DFT results

Formula, Space group, System, Theory, Remark, "Nearest-neighbour distance dNN of Mg (neighbour: As), charge 0 [Å]", "off-center distance of the Mg dopant, charge state 0 [Å]"
ordered AlSb0.5As0.5, "P-4m2, tetragonal", "Mg_{Al} center, an ordered alloy", r²SCAN+rVV10, this charge state isn't settled, 2.56, 0.17